Calculations on ZrMnSn2 (space group No. 25) (spins ferromagnetic) with GGA-PBEsol yield a volume of 20.1 Å³/atom. With GGA-PBE, we obtain for Na5NiSO2 (space group No. 123) a density of states within about 0.2 eV of the Fermi level of 0.612 states/eV per atom, a spin polarisation near the Fermi level of -100 % and a largest spin moment on one atom of 0.757 μB.